Calculated properties

neodymium oxysulphide in P-3m1, p-type conduction by HSE06 hybrid DFT -> (PF/τ)_max (300 K) 14 ×10¹⁰ W/(m K² s), (PF/τ)_max (600 K) 31 ×10¹⁰ W/(m K² s), (PF/τ)_max (900 K) 45 ×10¹⁰ W/(m K² s)
F6 Li1 Na1 Si1 in P312 by r2SCAN meta-GGA -> square root of the c-axis mean-square displacement (MSD) of Na at 298 K 0.110 Å, 298 K rms displacement ⟨u_⊥c²⟩^(1/2) of sodium atoms 0.124 Å, square root of the c-axis mean-square displacement (MSD) of Li at 298 K 0.154 Å, 298 K rms displacement ⟨u_⊥c²⟩^(1/2) of lithium atoms 0.115 Å, square root of the c-axis mean-square displacement (MSD) of Si at 298 K 0.102 Å, 298 K rms displacement ⟨u_⊥c²⟩^(1/2) of silicon atoms 0.090 Å